Simulation summary

4H-silicon carbide, N interstitial adjacent to S replacing C; DFT-r2SCAN; transition level above valence band (+1/-1): 2.38 eV
ZnO (zinc oxide), Na replacing Zn adjacent to Li replacing Zn; DFT-r2SCAN; transition level above valence band (-1/-2): 0.45 eV